Calculations on glassy Si0.69Al0.17Ca0.14O1.183N0.394 with r2SCAN+rVV10 (remark: a learned potential made the glass) yield a density of 2.695 g/cm3, a Young's modulus of 113 GPa, an average coordination number of the cations of 4.37, an avg. bond length of 1.845 Å and a formation energy per atom of -2.54 eV atom⁻¹.